{"formula": "CH₃CHCH(ads) → CH₂CHCH(ads) + H(ads) on C54-TiSi₂(131) (Si/Ti termination, a < b < c)", "xc": "harmonic transition-state theory on RPBE//rev-vdW-DF2", "log10 of the forward rate constant in s⁻¹ (200 °C)": 10.0, "log10 of the forward rate constant in s⁻¹ (300 °C)": 10.5, "log10 of the forward rate constant in s⁻¹ (400 °C)": 10.9, "log10 of the backward rate constant in s⁻¹ (300 °C, per site at unit coverages)": 10.5}
{"formula": "reaction Ru(acac)* + O* → Ru(CH3C(O)CHC(CH2)O)* + OH* on Ru(0001)", "case": "acac: acetylacetonate", "xc": "harmonic transition-state theory on rev-vdW-DF2", "remark": "this method missed its lab check on barriers", "log10 of the forward rate constant in s⁻¹ (200 °C, per site at unit coverages)": -0.7, "log10 of the forward rate constant in s⁻¹ (300 °C, per site at unit coverages)": 1.6, "log10 of the forward rate constant in s⁻¹ (400 °C, per site at unit coverages)": 3.1, "log10 of the backward rate constant in s⁻¹ (300 °C, per site at unit coverages)": 2.0}
{"formula": "the reaction Ir(cyclo[CCHCHCHCH])(C2H4)2* → Ir(C2H4)2* + cyclo[CCHCHCHCH]* on Ir(211)", "xc": "harmonic transition-state theory on RPBE//rev-vdW-DF2", "remark": "the barrier may be too low, as DFT didn't follow the whole path", "log10 of the forward rate constant in s⁻¹ (200 °C)": 5.3, "log10 of the forward rate constant in s⁻¹ (300 °C)": 6.5, "log10 of the forward rate constant in s⁻¹ (400 °C)": 7.4, "log10 of the backward rate constant in s⁻¹ (300 °C, per site at unit coverages)": 7.9}
{"formula": "decomposition of adsorbed Rh(CH₃)(PF₃)₂ to adsorbed Rh(PF₃)₂ and adsorbed CH₃ on the Rh(211) surface", "xc": "harmonic transition-state theory on optB88-vdW//rev-vdW-DF2", "remark": "the same calculation in rev-vdW-DF2 missed its lab check on barriers", "log10 of the forward rate constant in s⁻¹ (200 °C)": 12.3, "log10 of the forward rate constant in s⁻¹ (300 °C)": 12.5, "log10 of the forward rate constant in s⁻¹ (400 °C)": 12.6, "log10 of the backward rate constant in s⁻¹ (300 °C, per site at unit coverages)": 5.5}
{"formula": "dissociation of adsorbed CH₃CHC into adsorbed CH₂CHC and adsorbed H on the Ru/Si-terminated (110) surface of CsCl-type RuSi", "xc": "harmonic transition-state theory on rev-vdW-DF2", "remark": "this method missed its lab check on barriers", "log10 of the forward rate constant in s⁻¹ (200 °C)": -0.3, "log10 of the forward rate constant in s⁻¹ (300 °C)": 2.0, "log10 of the forward rate constant in s⁻¹ (400 °C)": 3.7, "log10 of the backward rate constant in s⁻¹ (300 °C, per site at unit coverages)": 4.7}
{"formula": "surface reaction CHNH_ads → CNH_ads + H_ads on single-crystal Cu(111)", "xc": "harmonic transition-state theory on r²SCAN+rVV10//rev-vdW-DF2", "remark": "the same calculation in rev-vdW-DF2 missed its lab check on barriers", "log10 of the forward rate constant in s⁻¹ (200 °C)": 4.8, "log10 of the forward rate constant in s⁻¹ (300 °C)": 6.4, "log10 of the forward rate constant in s⁻¹ (400 °C)": 7.5, "log10 of the backward rate constant in s⁻¹ (300 °C, per site at unit coverages)": 5.2}
{"formula": "Co(CH₂CHCH₂)(CO)* → Co(CO)* + CH₂CHCH₂* on Al/Co-terminated CoAl(110)", "xc": "harmonic transition-state theory on rev-vdW-DF2", "remark": "this method missed its lab check on barriers; a structure isn't fully relaxed", "log10 of the forward rate constant in s⁻¹ (200 °C)": 5.0, "log10 of the forward rate constant in s⁻¹ (300 °C)": 6.6, "log10 of the forward rate constant in s⁻¹ (400 °C)": 7.7, "log10 of the backward rate constant in s⁻¹ (300 °C, per site at unit coverages)": 7.0}
{"formula": "CH₃F* ⟶ CH₃* + F* at the Al-terminated (110) facet of γ-phase TiAl", "xc": "harmonic transition-state theory on rev-vdW-DF2", "remark": "this method missed its lab check on barriers; the program warned about an electronic state", "log10 of the forward rate constant in s⁻¹ (200 °C)": 8.0, "log10 of the forward rate constant in s⁻¹ (300 °C)": 8.9, "log10 of the forward rate constant in s⁻¹ (400 °C)": 9.5, "log10 of the backward rate constant in s⁻¹ (300 °C, per site at unit coverages)": -6.5, "log10 of the reaction probability per collision from the gas (300 °C)": -3.6}
{"formula": "the reaction Si(CH3)3(OC(CH3)(CHC(CH3)(O)))* → Si(CH3)2(OC(CH3)(CHC(CH3)(O)))* + CH3* on Mo(110)", "xc": "harmonic transition-state theory on optB88-vdW//rev-vdW-DF2", "remark": "the same calculation in rev-vdW-DF2 missed its lab check on barriers; it probably has a faster way to split; only an estimate, as no saddle converged", "log10 of the forward rate constant in s⁻¹ (200 °C)": 8.6, "log10 of the forward rate constant in s⁻¹ (300 °C)": 9.2, "log10 of the forward rate constant in s⁻¹ (400 °C)": 9.6, "log10 of the backward rate constant in s⁻¹ (300 °C, per site at unit coverages)": 4.5, "log10 of the reaction probability per collision from the gas (300 °C)": 0.0}
{"formula": "detachment of (CH₃)₃CN from the Mo center of Mo((CH₃)₃CN)(NH₂)* yielding Mo(NH₂)* and (CH₃)₃CN* on the Mo/N termination of β-Mo₂N(001)", "xc": "harmonic transition-state theory on rev-vdW-DF2", "remark": "this method missed its lab check on barriers; the program warned about an electronic state", "log10 of the forward rate constant in s⁻¹ (200 °C)": -4.4, "log10 of the forward rate constant in s⁻¹ (300 °C)": -1.5, "log10 of the forward rate constant in s⁻¹ (400 °C)": 0.6}
{"formula": "the reaction W(CH3C(CH2)(CH3)N)* → W* + CH3C(CH2)(CH3)N* on Si-terminated tetragonal WSi2(112)", "xc": "harmonic transition-state theory on rev-vdW-DF2", "remark": "this method missed its lab check on barriers; the saddle has no imaginary mode on a rigid slab; the barrier may be too low, as DFT didn't follow the whole path; a much lower path may exist; an earlier saddle may be higher", "log10 of the forward rate constant in s⁻¹ (200 °C)": -4.3, "log10 of the forward rate constant in s⁻¹ (300 °C)": -1.5, "log10 of the forward rate constant in s⁻¹ (400 °C)": 0.5, "log10 of the backward rate constant in s⁻¹ (300 °C, per site at unit coverages)": 3.7}
{"formula": "dissociation of adsorbed CH₃O into CH₃* and O* on Al-terminated θ-CuAl₂(001)", "xc": "harmonic transition-state theory on r²SCAN+rVV10//rev-vdW-DF2", "remark": "the same calculation in rev-vdW-DF2 missed its lab check on barriers", "log10 of the forward rate constant in s⁻¹ (200 °C)": 2.5, "log10 of the forward rate constant in s⁻¹ (300 °C)": 4.5, "log10 of the forward rate constant in s⁻¹ (400 °C)": 6.0, "log10 of the backward rate constant in s⁻¹ (300 °C, per site at unit coverages)": -8.6}
{"formula": "step c-[CH(SiI₃)CHCHCHCH](ad) → c-[CH(SiI₂)CHCHCHCH](ad) + I(ad) on the Si-terminated (011) facet of PtSi (b < a < c)", "xc": "harmonic transition-state theory on RPBE//rev-vdW-DF2", "log10 of the forward rate constant in s⁻¹ (200 °C)": 4.5, "log10 of the forward rate constant in s⁻¹ (300 °C)": 6.0, "log10 of the forward rate constant in s⁻¹ (400 °C)": 7.0, "log10 of the backward rate constant in s⁻¹ (300 °C, per site at unit coverages)": -0.3, "log10 of the reaction probability per collision from the gas (300 °C)": -7.4}
{"formula": "the reaction CH3CH(CH)NC(CH3)NCH(CH)CH3* + O* → CH3CH(C)NC(CH3)NCH(CH)CH3* + OH* on Co(0001)", "xc": "harmonic transition-state theory on rev-vdW-DF2", "remark": "this method missed its lab check on barriers", "log10 of the forward rate constant in s⁻¹ (200 °C, per site at unit coverages)": -0.3, "log10 of the forward rate constant in s⁻¹ (300 °C, per site at unit coverages)": 2.1, "log10 of the forward rate constant in s⁻¹ (400 °C, per site at unit coverages)": 3.8, "log10 of the backward rate constant in s⁻¹ (300 °C, per site at unit coverages)": 4.0}
{"formula": "dissociation of adsorbed SiFCH₃ into SiCH₃* and F* on Si-terminated NbSi₂(101̄2)", "xc": "harmonic transition-state theory on optB88-vdW//rev-vdW-DF2", "remark": "the same calculation in rev-vdW-DF2 missed its lab check on barriers; the surface itself rearranges", "log10 of the forward rate constant in s⁻¹ (200 °C)": 9.2, "log10 of the forward rate constant in s⁻¹ (300 °C)": 9.8, "log10 of the forward rate constant in s⁻¹ (400 °C)": 10.2, "log10 of the backward rate constant in s⁻¹ (300 °C, per site at unit coverages)": 7.1}
{"formula": "the reaction Al(C2H5)(CH3)* → Al(CH3)* + C2H5* on Al-terminated Al3Ta(110)", "xc": "harmonic transition-state theory on optB88-vdW//rev-vdW-DF2", "remark": "the same calculation in rev-vdW-DF2 missed its lab check on barriers", "log10 of the forward rate constant in s⁻¹ (200 °C)": 11.1, "log10 of the forward rate constant in s⁻¹ (300 °C)": 11.6, "log10 of the forward rate constant in s⁻¹ (400 °C)": 11.7, "log10 of the backward rate constant in s⁻¹ (300 °C, per site at unit coverages)": 13.1}
{"formula": "Al(CH₃CH(CH₂)CH₃)* dissociating to Al* + CH₃CH(CH₂)CH₃* on NiAl(110) terminated by both Al and Ni", "xc": "harmonic transition-state theory on rev-vdW-DF2", "remark": "this method missed its lab check on barriers; the saddle has no imaginary mode on a rigid slab", "log10 of the forward rate constant in s⁻¹ (200 °C)": -3.2, "log10 of the forward rate constant in s⁻¹ (300 °C)": -0.5, "log10 of the forward rate constant in s⁻¹ (400 °C)": 1.3, "log10 of the backward rate constant in s⁻¹ (300 °C, per site at unit coverages)": 10.1}
{"formula": "reaction Si2H6* → 2 SiH3* on Ni-terminated δ-Ni2Si(100) (axes b < a < c)", "xc": "harmonic transition-state theory on r²SCAN+rVV10//rev-vdW-DF2", "remark": "the same calculation in rev-vdW-DF2 missed its lab check on barriers; an earlier saddle may be higher; it probably has a faster way to split", "log10 of the forward rate constant in s⁻¹ (200 °C)": 2.9, "log10 of the forward rate constant in s⁻¹ (300 °C)": 4.8, "log10 of the forward rate constant in s⁻¹ (400 °C)": 6.2, "log10 of the backward rate constant in s⁻¹ (300 °C, per site at unit coverages)": -3.7, "log10 of the reaction probability per collision from the gas (300 °C)": 0.0}
{"formula": "surface reaction Al(C₂H₅)₃_ads → Al(C₂H₅)₂_ads + C₂H₅_ads on RuAl(100), Al termination", "xc": "harmonic transition-state theory on RPBE//rev-vdW-DF2", "log10 of the forward rate constant in s⁻¹ (200 °C)": 6.3, "log10 of the forward rate constant in s⁻¹ (300 °C)": 7.6, "log10 of the forward rate constant in s⁻¹ (400 °C)": 8.5, "log10 of the backward rate constant in s⁻¹ (300 °C, per site at unit coverages)": 6.4, "log10 of the reaction probability per collision from the gas (300 °C)": -9.6}
{"formula": "Al(CH₂CHCH₂)I(a) → Al(CH₂CHCH₂)(a) + I(a) on IrAl(110)-Al/Ir", "xc": "harmonic transition-state theory on r²SCAN+rVV10//rev-vdW-DF2", "remark": "the same calculation in rev-vdW-DF2 missed its lab check on barriers; DFT didn't follow the whole path", "log10 of the forward rate constant in s⁻¹ (200 °C)": 6.6, "log10 of the forward rate constant in s⁻¹ (300 °C)": 7.9, "log10 of the forward rate constant in s⁻¹ (400 °C)": 8.8, "log10 of the backward rate constant in s⁻¹ (300 °C, per site at unit coverages)": 7.3}
{"formula": "SiH₂N(CH₃)₂* → N(CH₃)₂* + SiH₂* on Ni/Si-terminated NiSi(111)", "xc": "harmonic transition-state theory on r²SCAN+rVV10//rev-vdW-DF2", "remark": "the same calculation in rev-vdW-DF2 missed its lab check on barriers", "log10 of the forward rate constant in s⁻¹ (200 °C)": 6.4, "log10 of the forward rate constant in s⁻¹ (300 °C)": 7.6, "log10 of the forward rate constant in s⁻¹ (400 °C)": 8.4, "log10 of the backward rate constant in s⁻¹ (300 °C, per site at unit coverages)": 6.4}
{"formula": "surface reaction WHCl₅(ads) + H(ads) → WCl₅(ads) + H₂(ads) on W(110)", "xc": "harmonic transition-state theory on r²SCAN+rVV10//rev-vdW-DF2", "remark": "the same calculation in rev-vdW-DF2 missed its lab check on barriers; a pose with a barely broken bond is lower; only an estimate, as no saddle converged", "log10 of the forward rate constant in s⁻¹ (200 °C, per site at unit coverages)": -6.8, "log10 of the forward rate constant in s⁻¹ (300 °C, per site at unit coverages)": -3.5, "log10 of the forward rate constant in s⁻¹ (400 °C, per site at unit coverages)": -1.1}
{"formula": "reaction Ni(CH₂CHCH₂)₂* + H* → Ni(CH₂CHCH₂)* + CH₃CHCH₂* on Si-terminated NiSi₂(111)", "xc": "harmonic transition-state theory on r²SCAN+rVV10//rev-vdW-DF2", "remark": "the same calculation in rev-vdW-DF2 missed its lab check on barriers; the saddle is only one stage's, and another may be higher; DFT didn't follow the whole path", "log10 of the forward rate constant in s⁻¹ (200 °C, per site at unit coverages)": 4.5, "log10 of the forward rate constant in s⁻¹ (300 °C, per site at unit coverages)": 6.2, "log10 of the forward rate constant in s⁻¹ (400 °C, per site at unit coverages)": 7.3, "log10 of the backward rate constant in s⁻¹ (300 °C, per site at unit coverages)": 1.0}
{"formula": "Ta(NH)Br₃(ads) → TaNBr₃(ads) + H(ads) on ε-TaN(101̄1) (N termination)", "xc": "harmonic transition-state theory on rev-vdW-DF2", "remark": "this method missed its lab check on barriers", "log10 of the forward rate constant in s⁻¹ (200 °C)": 8.3, "log10 of the forward rate constant in s⁻¹ (300 °C)": 9.1, "log10 of the forward rate constant in s⁻¹ (400 °C)": 9.7, "log10 of the backward rate constant in s⁻¹ (300 °C, per site at unit coverages)": -1.2}
{"formula": "AlH(N(CH₃)₃)* → AlH* + N(CH₃)₃* on Al/Sc-terminated Al₃Sc(111)", "xc": "harmonic transition-state theory on r²SCAN+rVV10//rev-vdW-DF2", "remark": "the same calculation in rev-vdW-DF2 missed its lab check on barriers", "log10 of the forward rate constant in s⁻¹ (200 °C)": 7.4, "log10 of the forward rate constant in s⁻¹ (300 °C)": 8.5, "log10 of the forward rate constant in s⁻¹ (400 °C)": 9.2, "log10 of the backward rate constant in s⁻¹ (300 °C, per site at unit coverages)": 7.8}
{"formula": "H elimination from cyclo[CH(SiH₃)CHCHCHCH]* to give cyclo[CH(SiH₂)CHCHCHCH]* + H* on the Si-terminated (011) face of RhSi in the MnP structure (b < a < c)", "xc": "harmonic transition-state theory on rev-vdW-DF2", "remark": "this method missed its lab check on barriers; a pose with a barely broken bond is lower; the barrier may be too low, as DFT didn't follow the whole path; it probably has a faster way to split", "log10 of the forward rate constant in s⁻¹ (200 °C)": 12.1, "log10 of the forward rate constant in s⁻¹ (300 °C)": 12.3, "log10 of the forward rate constant in s⁻¹ (400 °C)": 12.5}
{"formula": "the reaction H2O* → OH* + H* on Si-terminated Mo3Si(110)", "xc": "harmonic transition-state theory on RPBE//rev-vdW-DF2", "log10 of the forward rate constant in s⁻¹ (200 °C)": 4.3, "log10 of the forward rate constant in s⁻¹ (300 °C)": 5.7, "log10 of the forward rate constant in s⁻¹ (400 °C)": 6.7, "log10 of the backward rate constant in s⁻¹ (300 °C, per site at unit coverages)": 2.6, "log10 of the reaction probability per collision from the gas (300 °C)": -8.6}
{"formula": "the reaction Hf(NH3)Cl2* → Hf(NH2)Cl2* + H* on Hf/N-terminated HfN(100)", "xc": "harmonic transition-state theory on rev-vdW-DF2", "remark": "this method missed its lab check on barriers; the program warned about an electronic state; the barrier may be too low, as DFT didn't follow the whole path", "log10 of the forward rate constant in s⁻¹ (200 °C)": 7.0, "log10 of the forward rate constant in s⁻¹ (300 °C)": 7.9, "log10 of the forward rate constant in s⁻¹ (400 °C)": 8.5, "log10 of the backward rate constant in s⁻¹ (300 °C, per site at unit coverages)": -0.4}
{"formula": "surface reaction Ti(C₂H₅)(CH₃)Cl₂_ads → Ti(CH₃)Cl₂_ads + C₂H₅_ads on Al₃Ti(110), Al termination", "xc": "harmonic transition-state theory on optB88-vdW//rev-vdW-DF2", "remark": "the same calculation in rev-vdW-DF2 missed its lab check on barriers", "log10 of the forward rate constant in s⁻¹ (200 °C)": 7.9, "log10 of the forward rate constant in s⁻¹ (300 °C)": 9.0, "log10 of the forward rate constant in s⁻¹ (400 °C)": 9.8, "log10 of the backward rate constant in s⁻¹ (300 °C, per site at unit coverages)": 9.7}
{"formula": "the reaction TiCpCl* → Ti(Cp)* + Cl* on Si-terminated TiSi(210) (axes b < c < a)", "xc": "harmonic transition-state theory on rev-vdW-DF2", "remark": "this method missed its lab check on barriers", "log10 of the forward rate constant in s⁻¹ (200 °C)": 3.0, "log10 of the forward rate constant in s⁻¹ (300 °C)": 4.9, "log10 of the forward rate constant in s⁻¹ (400 °C)": 6.2, "log10 of the backward rate constant in s⁻¹ (300 °C, per site at unit coverages)": 12.6}